the transition state of the gas-phase ligand exchange Co(CH2CHCH2)(CO)3 + BCl3 → CoCl(CO)3 + BCl2CH2CHCH2, singlet path, step 1 of 2 / ωB97X-D3(BJ) / B-C internuclear distance for the bond formed in going from reactants to products: 1.63 angstrom / Mayer bond order of the new B–C bond made by the reaction: 0.97